Simulation summary

We ran DFT (LDA) on NiCo2Ge2 in P3m1 and found that its elastic constant C33 is 400.6 GPa and its elastic constant C44 is 60.46 GPa. We ran DFT (LDA) on rhombohedral BiSbSTe2 in R3m, #160 and found that its elastic constant C33 is 61.57 GPa and its elastic constant C44 is 40.39 GPa.